{"compound": "Ta2WN3", "space_group": "P-6m2", "system": "(11-20) facet, slab thickness = 8.7 Å", "method": "r2SCAN meta-GGA", "density of states within about 0.2 eV of the Fermi energy [states/eV per atom]": 0.365}